Within PET-MAD-S 1.6 (machine-learned potential), Be2SnPbAs4 (space group I-4, No. 82) (at a pressure of 4 GPa) is found to have a mean atomic volume of 21.6 Å3/atom. Within HSE06, MgCdPbHgSe4 (space group I-4, No. 82) (at a pressure of 1.5 GPa) is found to have a calculated VBM–CBM gap of 1.67 eV. Within PBEsol, Rh3Co4Ni (space group Pm, No. 6) (shear strain of +4.5% between the [100] and [010] directions) is found to have a near-Fermi-level density of states (DOS, window half-width ≈ 0.2 eV) of 1.431 states/eV per atom, a spin polarization around the Fermi energy of -17.37 %, a largest single-site spin moment (m_max) of 1.752 μB, a strain energy of 4.997 meV/atom and a shearing stress (τ) of 3.136 GPa. Rb2TeCl4Br2 (space group I4/mmm, No. 139) was studied in RS-DDH, where its calculated VBM–CBM gap equals 3.86 eV. Li2MgSnS4 (space group I-4, No. 82) was studied in r2SCAN, where its formation enthalpy equals -1.24 eV/atom. Within r2SCAN0, CO2 (space group P42/mnm) is found to have a calculated direct gap E_g,dir of 9.858 eV. Co2PtPd8 (space group C2/m, No. 12) was studied in EAM (force field), where its lowest zone-center optical phonon frequency (negative if imaginary) equals 91.13 cm^-1. Within PBEsol, ordered K0.4Li0.6Br (space group C2/m, No. 12) is found to have a conduction-band effective mass of 0.35 mₑ. ZnAl4As4S (space group R3m) (-2.4% biaxial strain in the (0001) plane) was studied in MS2, where its conduction-band effective mass equals 0.34 mₑ. Within HSE06, rutile SnO2 (space group P42/mnm) (-2.25% biaxial strain in the (100) plane) is found to have a conduction-band effective mass of 0.24 mₑ. When unstrained SnO2 (P42/mnm) is measured, the electron mass is 0.3 m_e (density-of-states). CaNi2Sb2O4Se2 (space group I4/mmm, No. 139) (uniaxial [110] strain of -1.2%) was studied in r2SCAN+rVV10, where its near-Fermi-level density of states (DOS, window half-width ≈ 0.4 eV) equals 0.467 states/eV per atom, its strain energy equals 1.457 meV/atom and its uniaxial stress (+ tensile, − compressive) equals -2.121 GPa. Within r2SCAN, Y2TiPd6 (space group P6/mmm, No. 191) is found to have a spin polarization around the Fermi energy of 18.00 %. Within r2SCAN, IrAgCu2Co4 (space group P3m1) is found to have a net magnetic moment μ of 1.05 μB per atom. Within HSEsol, Rb3CoH6 (space group Fm-3m) is found to have a calculated direct gap E_g,dir of 4.401 eV. Within mBEEF, Sr2LaInTe4 (space group P2/m, No. 10) is found to have a mean atomic volume of 37.7 Å3/atom. MnCu5Sb (space group P4/mmm, No. 123) was studied in PBEsol, where its formation enthalpy equals 0.16 eV/atom. ZrSn5N8 (space group R-3m, No. 166) was studied in PBEsol, where its harmonic mean of the directional hole effective masses equals 0.801 mₑ. Within PBEsol, RbCuWO4 (space group I-4, No. 82) is found to have a calculated direct gap E_g,dir of 1.886 eV. Within PBEsol, Au3Cu (space group Pmmn, No. 59) is found to have a formation enthalpy of -0.01 eV/atom. Measurements on Au3Cu (phase not stated) find a formation enthalpy of -16.1 kJ/mol (298 K). NbPt (space group Pmma) was studied in r2SCAN, where its K_0 equals 248 GPa. Within PBEsol+DMFT, Cu2CrSe4 (space group Ama2) is found to have a long-time d-shell moment in the paramagnet (maximum over sites) of 1.116 μB, an instantaneous d-shell moment (maximum over sites) of 2.249 μB and a ratio of the quasiparticle effective mass to the band mass of 2.264. Within r2SCAN-L, MnCr2GeS6 (space group R3, No. 146) (R3 site ordering, fraction of unlike pairs = 25%) is found to have a near-Fermi-level density of states (DOS, window half-width ≈ 0.4 eV) of 0.344 states/eV per atom, a spin polarization around the Fermi energy of 36.30 % and a largest single-site spin moment (m_max) of 4.000 μB. CaCu6Ga2 (space group P4/mmm, No. 123) was studied in r2SCAN, where its formation enthalpy equals -0.16 eV/atom. Within PBEsol, ZrTa3Pt2Ge4 (space group P1, No. 1) is found to have a near-Fermi-level density of states (DOS, window half-width ≈ 0.4 eV) of 0.389 states/eV per atom.